Calculations on an isolated neutral Te–Cs atom pair (state: lowest found, energy reference: free atoms) with scalar-relativistic Hartree-Fock (remark: not checked against measurements) yield an interatomic potential energy U(r) at r = 1.4 Å of 82.85 eV, an interatomic potential energy U(r) at r = 1.5 Å of 59.40 eV, an interatomic potential energy U(r) at r = 1.6 Å of 42.61 eV, an interatomic potential energy U(r) at r = 1.8 Å of 22.18 eV, an interatomic potential energy U(r) at r = 2 Å of 11.75 eV and an interatomic potential energy U(r) at r = 2.2 Å of 5.817 eV.